TASK predicts that a Ge dangling bond (backed by two Si and one Ge) with N in place of the Ge near the interface of SiO2 on relaxed Si0.5Ge0.5(001) (in the Si₀.₅Ge₀.₅, 0.5 Å away from interface 2) (remark: one site in one model; the same calculation in HSE06 missed its lab check) has an ε(0/-1) − E_VBM, Si₀.₅Ge₀.₅ of 0.52 eV and an ε(-1/-2) − E_VBM, Si₀.₅Ge₀.₅ of 0.82 eV.